First-principles data

We ran r²SCAN on a (001) film of Pd2Al (about 15 Å thick, with Au for the outermost Pd) and found that its WF is 4.83 eV.